Simulation summary

Task: estimate the HSE06 (on a learned potential's structures, which DFT didn't relax again where its forces were small, with any size correction from that potential's own relaxations, and in HSE06's lattice) result for MnAs₂O₆ (P-31m).
Answer: copper interstitial migration energy along the most favorable pathway (HSE06) 0.087 eV

Task: estimate the r2SCAN+rVV10 result for the magnesium zinc selenide MgZn₂Se₃ (Cc).
Answer: net spin moment 0.00 μB per atom

Task: estimate the hybrid DFT (HSE06) result for the indium tin oxide In₂SnO₅ (Cmcm).
Answer: calculated direct gap E_g^dir 3.09 eV, D_calc 6.32 g/cc and energy above the lowest-energy combination of other phases 42 meV per atom

Q: What does DFT (r2SCAN) give for a (01-12) slab of barium strontium calcium oxide BaSr₈Ca₁₈O₂₇ (R-3m)?
A: The specific surface energy is 0.65 J/m2.